Simulation summary

CuLuBa$_{2}$O$_{4}$ (space group #123)
functional: r2SCAN meta-GGA
net magnetic moment: 0.00 μB/atom

Y$_{4}$C$_{2}$F (space group #160)
functional: HSE06 hybrid DFT
formation energy: -1.04 eV/atom

Ga2SiTe (space group I-42d)
functional: HSE06 hybrid DFT
calculated least direct gap: 1.57 eV

Mg3BiSb (space group P3m1)
functional: r²SCAN+rVV10
remark: without LO-TO splitting
highest zone-center phonon frequency: 249 cm-1

Cd$_{4}$Te$_{2}$SeS(110) (space group #121)
functional: r²SCAN+rVV10
surface energy: 0.41 J/m2

CuGaSnSe4 (space group I-4)
functional: ensemble Monte Carlo (on r²SCAN's valleys corrected by HSE06)
mean velocity of electrons over their first 50 nm at 100 kV/cm: 1.81 10⁷ cm/s
drift velocity of electrons at 100 kV/cm: 0.58 10⁷ cm/s

YLaO$_{2}$(11$\bar{2}$3) (space group #166)
functional: r2SCAN meta-GGA
surface energy: 0.82 J/m2

Al$_{2}$SiTe (space group #122)
functional: derived from AMSET without the carriers' screening of phonons (r²SCAN's bands fitted to HSE06's, with spin-orbit coupling), and from the phonons' Boltzmann equation (r²SCAN)
peak figure of merit with holes at 600 K for the lattice scaled from 300 K: 0.199